With r²SCAN+rVV10, we obtain for an O vacancy with added NH near the interface of amorphous HfO2 on monolayer WSe2 (2.0 Å into the amorphous HfO2 from interface 1) (remark: one site in one model; not checked against measurements) a free-radical NH binding energy (positive for binding), total charge 0 unchanged of 7.50 eV.